Simulation summary

The band of the less bonded N-H stretch of hydrogen-bonded NH2 bonded to Si (one mode per cell) at the reacting site after the step N-H* + Hf(NMe2)4 → N-Hf(NMe2)3* + HNMe2 on β-Si₃N₄(0001) surface terminated with 6.0 NH₂ and 6.0 NH per nm² (cell covering 1.5 square nanometres) was studied in GGA-PBEsol (remark: the product may have lower forms), where its bond length averaged over the stretching bonds equals 1.022 angstrom.
Within r²SCAN+rVV10, the band of the O-H stretch of OH bonded to Si (one mode per cell) at the reacting site after the step O-H* + O-MoCl4* → (O)2MoCl3* + HCl (earlier: MoCl5 binds at O-H and loses Cl as HCl) on amorphous SiO₂ with 4.1 OH/nm² (cell covering 1.5 square nanometres) (remark: one small patch, and a learned potential made the glass; the product may have lower forms) is found to have a bond length averaged over the stretching bonds of 0.961 angstrom and a Cartesian harmonic force constant k coupling the two atoms along their bond of 50.0 eV/Å².
The band of the Si-H stretch of SiH bonded to three Si (one mode per cell) at the reacting site after the step PH3(g) → PH2* + H* (at two neighbouring top atoms (bare Si and bare Si)) on Si(111) slab with H atoms on the remaining surface sites (cell covering 1.2 square nanometres) was studied in rev-vdW-DF2 (remark: the product may have lower forms), where its bond length averaged over the stretching bonds equals 1.508 angstrom.
Within rev-vdW-DF2, the band of the Ge-H stretch of GeH bonded to three Ge (one mode per cell) at the reacting site after the step Si2H6(g) → Si2H5* + H* (at neighbouring atoms of two dimers in one row (bare Ge and bare Ge)) on Ge(001)-2×1 surface without adsorbates (cell covering 2.6 square nanometres) (remark: the product may have lower forms) is found to have a bond length averaged over the stretching bonds of 1.566 angstrom.
The band of the O-H stretch of OH bonded to two Al (the higher in wavenumber of 2 such; 3 modes per cell) at the reacting site after the step O-H* + O-HfCl3* → (O)2HfCl2* + HCl (earlier: HfCl4 binds at O-H and loses Cl as HCl) on hydroxylated α-Al₂O₃(0001) with a bridging OH density of 15.3 nm⁻² (cell covering 1.4 square nanometres) was studied in GGA-PBEsol (remark: the product may have lower forms), where its bond length averaged over the stretching bonds equals 0.970 angstrom.
The band of the antisymmetric N-H stretch of weakly hydrogen-bonded NH2 bonded to Ga (the higher in wavenumber of 2 such; 3 modes per cell) on GaN(0001) with NH₂ and NH₃ coadsorbed in a 3:1 ratio and occupying all top-layer Ga sites (cell covering 1.0 square nanometres) was studied in GGA-PBEsol (remark: the slab has an unscreened polarization field), where its bond length averaged over the stretching bonds equals 1.026 angstrom.
The band of the O-H stretch of OH bonded to Hf (one mode per cell) at the reacting site before the step O-H* + ZnEt2 → O-ZnEt* + C2H6 on hydroxylated m-HfO₂(1̄11) with 2.3 terminal and 2.3 bridging OH groups per nm² (cell covering 1.3 square nanometres) was studied in GGA-PBEsol, where its bond length averaged over the stretching bonds equals 0.972 angstrom.